First-principles data

Q: What does harmonic transition-state theory on optB88-vdW//rev-vdW-DF2 give for the surface dissociation step Al(CH3)2ClF* + * → Al(CH3)2F* + Cl* on Al/Ru-terminated RuAl(110) (remark: the same calculation in rev-vdW-DF2 missed its lab check on barriers)?
A: The base-10 logarithm of the per-site reverse rate constant in s⁻¹ at 300 °C and unit coverages is 7.8.

Task: estimate the RPBE result for an individual nickel atom adsorbed on TiN(111) with a full oxygen adlayer continuing the nitrogen sublattice (remark: the same calculation in r2SCAN+rVV10 missed its lab check on barriers; an idealized termination).
Answer: lowest-barrier direction's hop activation energy 0.282 eV

Task: estimate the r²SCAN+rVV10//rev-vdW-DF2 result for the reaction Al(C2H5)* + H* → Al* + C2H6* on Al/Cu-terminated θ-CuAl2(101) (remark: this method puts whole depositions too far uphill).
Answer: reaction energy with each species adsorbed separately 0.05 eV

Q: What does r2SCAN give for an O atom (bonded to 4 In; 3.68 Å from the defect) at interstitial H (charge +1; as a hydroxyl; nearest metals In at 2.4 Å, In at 2.6 Å, In at 2.7 Å, In at 2.9 Å and In at 3.0 Å) in amorphous In2O3 (remark: not checked against measurements; a learned potential made the glass; without the cell's charged background, about 0.2 eV higher per unit of positive charge; with the core hole its sign may differ)?
A: The O 1s binding energy shift without final-state effects, relative to the O average in the defect-free film is 0.17 eV and the defect-induced initial-state shift in the O 1s binding energy of the same atom is 0.12 eV.

Q: What does HSE06 give for N on O's site in a stack of amorphous HfO2 and amorphous SiO2 between TiN(001) electrodes with 1.7 more O per nm² (7.2 Å from the electrode's outer plane at interface 1 (with the amorphous HfO2), in the amorphous HfO2, at a site bonded to 3 Hf, 8.6×10¹³ per cm²) (remark: one site in one model; the charge is unsure)?
A: The equilibrium defect charge state at the electrode's Fermi level is -1 e.

Task: estimate the HISS result for the point defect Ti_Zn in sphalerite zinc(II) selenide (net spin 0 μB at charge +2 and 1 μB at charge +1) (remark: such values missed their lab check).
Answer: vertical emission energy for recombination of a conduction band electron with the defect in charge state +2 2.31 eV and vertical optical ionization energy, hole to the valence band, initial charge state +2 0.55 eV

Q: What does optB88-vdW//rev-vdW-DF2 give for the elementary step CH3CH(CH3)OH* + * → CH3C(CH3)OH* + H* on Pt(111) (remark: not checked against measurements)?
A: The reaction energy with each species adsorbed separately is -0.16 eV.

Task: estimate the LAK with a full core hole on r²SCAN geometries result for an O atom (neighbours Ga at 1.89 Å (which has 4 O), Ga at 1.91 Å (4 O), Ga at 1.98 Å (4 O); 1.68 Å from the defect) at an O vacancy (charge +2; the missing O was bonded to 1 In and 2 Ga; nearest metals Ga at 1.6 Å, Ga at 2.1 Å, In at 2.3 Å, In at 3.3 Å and Zn at 3.6 Å) in non-crystalline InGaZnO4 formed by cooling at 270 kelvin per picosecond (remark: such values missed their lab check; a learned potential made the glass; includes a lasting rearrangement of the glass).
Answer: O K-edge XAS onset shift vs. the same atom in the defect-free structure 0.07 eV and ΔE_centroid (O K-edge XAS, relative to the same atom without the defect) -0.43 eV

Q: What does r2SCAN give for an extra Co atom in borophosphosilicate glass with three B and two P to 14 Si (charge +1, mean over cells' lowest sites) (remark: this method missed its lab check; the glass is a bond-switching model)?
A: The minimum interatomic distance to Co is 1.92 Å.

Task: estimate the B3LYP-D4/C-PCM with 12 explicit outer waters result for aqueous-phase [Ce(C3H2O4)(OH)(H2O)4]+ (pentagonal bipyramidal, singlet, ligand bound by 2 carboxyl O; ligand, in any protonation state: malonate).
Answer: d_av(Ce–O_carboxyl) 2.311 Å, d_avg(Ce–OH) 2.064 Å, mean cerium–oxygen distance for inner-sphere water ligands 2.488 Å, number of hydrogen bonds donated to outer-sphere water molecules 9 and number of H-bonds accepted by the solute from the outer waters 4

Task: estimate the r²SCAN on HSE06 geometries result for the (Hf_Al + Zr_Al) complex in wurtzite aluminium nitride (charge +1, spin 1/2, about C1 symmetry, nucleus: N with 3 Al at 1.87 to 1.89 Å and 1 Zr at 2.10 Å, 2.1 Å from the atom with the most spin).
Answer: quadrupolar coupling constant C_Q for nitrogen-14 -0.98 MHz and ∫(ρ↑ − ρ↓) dV over the atom's Voronoi cell 0.041 electrons

Task: estimate the r²SCAN-D4//ωB97X-D3(BJ) result for the gas-phase dissociative ionization e⁻ + TaO(OH)(OtBu)2 → TaO(OtBu)2 + OH⁺ + 2 e⁻ (remark: not checked against measurements).
Answer: thermochemical threshold E_th(0 K) 18.42 eV

Q: What does ωB97M-V//ωB97X-D3(BJ) give for the gas-phase dissociation Zr(NHtBu)(OMe)3⁺ → Zr(NHtBu)(OMe)2⁺ (rearranged) + OCH3 (remark: not checked against measurements)?
A: The 0 K dissociation energy is 2.99 eV.

Q: What does ωB97M-V/SMD//B3LYP-D4 give for the aqueous cleavage of the Cd-Se bond of Cd(OH)(H2O)2-SeH (a cluster model of CdSe) by H3PO4 (3 further explicit waters, etchant at 1 mol/L, an alternative to the lowest path found, a path on which the metal first binds the new group) (remark: this method missed its lab check; the metal has fewer neighbors than in many solids, so may react far more easily than its film; the metal may hold too few waters; ωB97M-V's barriers on metals are below measured ones)?
A: The effective activation Gibbs energy at 25 °C (maximum rise above the lowest preceding minimum, reactants included) is 45.7 kJ mol⁻¹.

Q: What does HSE06 on r²SCAN geometries give for an O atom (bonded to 4 In; 3.31 Å from the defect) at an O vacancy holding one H (charge +1; as H on metal; the missing O was bonded to 3 In; nearest metals In at 1.9 Å, In at 2.0 Å, In at 2.1 Å, In at 3.6 Å and In at 3.7 Å) in amorphous In-Zn oxide (In:Zn = 5:1) (remark: such values missed their lab check; a learned potential made the glass)?
A: The oxygen-17 quadrupolar coupling C_Q is -2.67 MHz.

Task: estimate the LAK on r²SCAN geometries result for the O atom (of those within 4 Å) whose 1s level changes most at an O vacancy (charge 0) in amorphous indium gallium zinc oxide with an atomic ratio of In:Ga:Zn = 1:1:2 (remark: such values missed their lab check; a learned potential made the glass; some sites may ionize in a larger cell; some sites aren't minima in HSE06; some sites include a lasting rearrangement of the glass).
Answer: mean magnitude of the nuclear quadrupole coupling constant C_Q of ¹⁷O over the 3 sites bonded to 1 In, 1 Ga and 1 Zn 4.69 MHz and mean magnitude of the nuclear quadrupole coupling constant C_Q of ¹⁷O over the 7 sites bonded to 1 In, 1 Ga and 2 Zn 2.71 MHz

Task: estimate the r²SCAN+rVV10//rev-vdW-DF2 result for O3 adsorbate on Ru(0001) predosed with 2.0 tmm per square nanometre (1.02 nm² cell, tmm: trimethylenemethane) (remark: the same calculation in rev-vdW-DF2 missed its lab check on clean surfaces; an adsorbed state may be short-lived; it may split as it lands).
Answer: E_ad (negative = bound) -3.55 eV

Q: What does HSE06 give for O interstitial near the amorphous HfO2/amorphous In2O3 interface (1.1 Å into the amorphous In2O3 from interface 2, bonded to 2 In + 1 O at charge +2, bonded to 1 Hf + 3 In at charge -2) (remark: one site in one model; one charge is only metastable; the glass itself may hold the carrier; includes a wider rearrangement of the stack; the defect moves or rebonds away from this site; not converged with the cell's size; this method missed its lab check)?
A: The Fermi level above the amorphous In2O3 VBM at which charge states 0 and -1 have equal formation energy is 2.39 eV, the separation between the amorphous In2O3 conduction-band edge and the 0/-1 trap level, E_C − E_t is -0.35 eV, the Fermi level above the amorphous HfO2 VBM at which charge states 0 and -1 have equal formation energy is 2.41 eV and the separation between the amorphous HfO2 conduction-band edge and the 0/-1 trap level, E_C − E_t is 3.14 eV.

Q: What does r²SCAN+rVV10 give for the etch step (*Si)2(*SiF)SiF + Cl2(g) → (*Si)2SiClF + *SiClF (Cl2 breaking the Si-Si dimer bond) on dimerized Si(100)-(2×1) with one terminal Si-F bond per dimer atom (1.18 nm² cell)?
A: The outward dipole moment of the cell at the TS relative to the unreacted surface is -0.04 e Å.

Task: estimate the HSE06 result for Si on N's site next to Si on N's site in β-Si3N4 (P63/m) (charge +1, spin 1/2, on the N site with 3 Si at a mean 1.73 Å and the N site with 3 Si at a mean 1.73 Å, about C3 symmetry, nucleus: N with 3 Si at 1.78 Å, 5.29 Å from the atom with the most spin) (remark: this charge is never the stable one).
Answer: N_p↑ − N_p↓ in the atom's PAW sphere 0.044 electrons

Task: estimate the optB88-vdW//rev-vdW-DF2 result for the splitting of surface-bound AlH(CH3)2 into surface-bound Al(CH3)2 and H on the Al/Ir-terminated (110) face of IrAl already carrying 9.8 adsorbed fluorine atoms per square nanometer (1.02 nm² cell) (remark: the same calculation in rev-vdW-DF2 missed its lab check on clean surfaces' barriers; the surface itself rearranges; the layer rearranges into a higher form than its reference, and a lower one may exist; an adsorbed state may be short-lived; it may split as it lands; the layer has a lower arrangement that the search missed; the saddle has no imaginary mode on a rigid slab; the search may have missed a lower arrangement of the layer; may include a further rebuilding of the surface).
Answer: intrinsic activation energy of the surface step, from the adsorbed reactant 0.35 eV

Task: estimate the PBEsol on HSE06 geometries result for the (Li_Mg + N_O) complex in rock-salt magnesia (charge 0, spin 1, about C2v symmetry, nucleus: N with 5 Mg at 2.19 to 2.25 Å and 1 Li at 2.28 Å, part of the defect and with the most spin).
Answer: isotropic hyperfine parameter A_iso of ¹⁴N 11.5 MHz, ¹⁴N anisotropic hyperfine constant b (A∥ = a + 2b) -16.3 MHz, quadrupolar coupling constant C_Q for nitrogen-14 -6.22 MHz and ∫(ρ↑ − ρ↓) dV over the atom's Voronoi cell 1.364 electrons

Task: estimate the PBEsol ΔSCF on r²SCAN geometries result for the point defect Tc_In in cubic indium(III) phosphide (F-43m) (charge 0, atom: In with 4 P at 2.56 to 2.60 Å, 4.1 Å from the defect) (remark: such values missed their lab check, which had only other elements; one k-point can split like atoms by about 0.3 eV).
Answer: In 3d core-level binding energy shift from the defect-free crystal -0.13 eV

Q: What does r2SCAN give for an O atom (neighbours Ga at 1.87 Å (which has 3 O), Zn at 1.88 Å (3 O), Zn at 2.10 Å (4 O), Zn at 2.23 Å (4 O); 4.03 Å from the defect) at an O vacancy holding one H (charge 0; as H on metal; the missing O was bonded to 2 Ga and 2 Zn; nearest metals Zn at 2.0 Å, Zn at 2.1 Å, Ga at 2.1 Å, Ga at 2.3 Å and Zn at 3.1 Å) in amorphous indium gallium zinc oxide with an atomic ratio of In:Ga:Zn = 1:3:6 (remark: not checked against measurements; a learned potential made the glass; this form is never the stable one in HSE06)?
A: The ¹⁷O a_iso is -36.7 MHz, the principal ¹⁷O hyperfine coupling constant of smallest magnitude is -23.8 MHz, the ¹⁷O hyperfine principal value (intermediate in magnitude) is -24.0 MHz and the ¹⁷O HFC tensor principal value of greatest magnitude is -62.3 MHz.